Computed values

r²SCAN predicts that LaPd3Zn9 in C2/m, monoclinic has an average partial charge on lanthanum by Bader partitioning of 1.49 e, an average partial charge on palladium by Bader partitioning of -0.73 e and an average partial charge on zinc by Bader partitioning of 0.08 e.
r²SCAN predicts that LaRhO3 in Cmcm has an average partial charge on lanthanum by Bader partitioning of 2.11 e, an average partial charge on rhodium by Bader partitioning of 1.28 e and an average partial charge on oxygen by Bader partitioning of -1.13 e.
r²SCAN predicts that Ba3(SeO3)2Br2 in C2/c, monoclinic has an average partial charge on barium by Bader partitioning of 1.64 e, an average partial charge on selenium by Bader partitioning of 2.01 e, an average partial charge on bromine by Bader partitioning of -0.79 e and an average partial charge on oxygen by Bader partitioning of -1.23 e.
r²SCAN predicts that CsOsC3O3Cl3 in P21/c, monoclinic has an average partial charge on cesium by Bader partitioning of 0.90 e, an average partial charge on osmium by Bader partitioning of 1.35 e, an average partial charge on carbon by Bader partitioning of 1.05 e, an average partial charge on oxygen by Bader partitioning of -1.17 e and an average partial charge on chlorine by Bader partitioning of -0.63 e.
r²SCAN+U predicts that KSr2NpCl8 in P2/m, monoclinic has an average partial charge on potassium by Bader partitioning of 0.87 e, an average partial charge on strontium by Bader partitioning of 1.65 e, an average partial charge on neptunium by Bader partitioning of 2.14 e and an average partial charge on chlorine by Bader partitioning of -0.79 e.
r²SCAN predicts that Zr2Ta in Cm, monoclinic has an average partial charge on zirconium by Bader partitioning of 0.52 e and an average partial charge on tantalum by Bader partitioning of -1.03 e.
r²SCAN gives ScMnCu4Al2 in P4/mmm, tetragonal an average partial charge on scandium by Bader partitioning of 1.49 e, an average partial charge on manganese by Bader partitioning of 0.63 e, an average partial charge on copper by Bader partitioning of -1.05 e and an average partial charge on aluminum by Bader partitioning of 1.04 e.
r²SCAN gives TiNi6Cu in P4/mmm an average partial charge on titanium by Bader partitioning of 1.44 e, an average partial charge on nickel by Bader partitioning of -0.25 e and an average partial charge on copper by Bader partitioning of 0.05 e.
r²SCAN predicts that Co3Ir5 in Cmmm, orthorhombic has an average partial charge on cobalt by Bader partitioning of 0.53 e and an average partial charge on iridium by Bader partitioning of -0.32 e.
r²SCAN gives CaEu2SbO6 in P21/c, monoclinic an average partial charge on calcium by Bader partitioning of 1.57 e, an average partial charge on europium by Bader partitioning of 1.88 e, an average partial charge on antimony by Bader partitioning of 3.03 e and an average partial charge on oxygen by Bader partitioning of -1.39 e.
r²SCAN gives Y4ZnSe3 in Pm-3m an average partial charge on yttrium by Bader partitioning of 1.66 e, an average partial charge on zinc by Bader partitioning of -1.80 e and an average partial charge on selenium by Bader partitioning of -1.61 e.
r²SCAN+U predicts that CsNpF6 in R-3, rhombohedral has an average partial charge on cesium by Bader partitioning of 0.96 e, an average partial charge on neptunium by Bader partitioning of 3.04 e and an average partial charge on fluorine by Bader partitioning of -0.67 e.
r²SCAN+U gives Na2LiTiF6 in P21/c, monoclinic an average partial charge on sodium by Bader partitioning of 0.91 e, an average partial charge on lithium by Bader partitioning of 0.92 e, an average partial charge on titanium by Bader partitioning of 2.18 e and an average partial charge on fluorine by Bader partitioning of -0.82 e.
r²SCAN+rVV10 gives Ag2MnSnTe4 in Pmn21, orthorhombic an average partial charge on silver by Bader partitioning of 0.14 e, an average partial charge on manganese by Bader partitioning of 0.96 e, an average partial charge on tin by Bader partitioning of 0.83 e and an average partial charge on tellurium by Bader partitioning of -0.52 e.
r²SCAN predicts that La2PdAu3 in Pmm2, orthorhombic has an average partial charge on lanthanum by Bader partitioning of 1.66 e, an average partial charge on palladium by Bader partitioning of -0.75 e and an average partial charge on gold by Bader partitioning of -0.85 e.
r²SCAN predicts that Ca3RuN3 in Cmcm has an average partial charge on calcium by Bader partitioning of 1.43 e, an average partial charge on ruthenium by Bader partitioning of 0.43 e and an average partial charge on nitrogen by Bader partitioning of -1.57 e.
r²SCAN gives Pt3In2Bi in Cmcm, orthorhombic an average partial charge on platinum by Bader partitioning of -0.83 e, an average partial charge on indium by Bader partitioning of 0.88 e and an average partial charge on bismuth by Bader partitioning of 0.72 e.
r²SCAN gives V4C2AsS in P-6m2 an average partial charge on vanadium by Bader partitioning of 1.40 e, an average partial charge on carbon by Bader partitioning of -1.76 e, an average partial charge on arsenic by Bader partitioning of -0.92 e and an average partial charge on sulfur by Bader partitioning of -1.15 e.
r²SCAN gives Sc2TiNi9 in P4/mmm, tetragonal an average partial charge on scandium by Bader partitioning of 1.50 e, an average partial charge on titanium by Bader partitioning of 1.45 e and an average partial charge on nickel by Bader partitioning of -0.49 e.
r²SCAN+rVV10 predicts that SrPtH2Cl8 in P-1, triclinic has an average partial charge on strontium by Bader partitioning of 1.65 e, an average partial charge on platinum by Bader partitioning of 1.08 e, an average partial charge on hydrogen by Bader partitioning of 0.40 e and an average partial charge on chlorine by Bader partitioning of -0.44 e.
r²SCAN predicts that SrLaRh2N2 in P-4m2, tetragonal has an average partial charge on strontium by Bader partitioning of 1.44 e, an average partial charge on lanthanum by Bader partitioning of 1.73 e, an average partial charge on rhodium by Bader partitioning of -0.23 e and an average partial charge on nitrogen by Bader partitioning of -1.36 e.
r²SCAN gives Cu4Zn3 in I4/mmm, tetragonal an average partial charge on copper by Bader partitioning of -0.10 e and an average partial charge on zinc by Bader partitioning of 0.14 e.
r²SCAN gives TiPN3 in C2/c an average partial charge on titanium by Bader partitioning of 2.18 e, an average partial charge on phosphorus by Bader partitioning of 3.57 e and an average partial charge on nitrogen by Bader partitioning of -1.92 e.
r²SCAN gives Ag2BeSiO4 in Pca21, orthorhombic an average partial charge on silver by Bader partitioning of 0.64 e, an average partial charge on beryllium by Bader partitioning of 1.77 e, an average partial charge on silicon by Bader partitioning of 3.31 e and an average partial charge on oxygen by Bader partitioning of -1.59 e.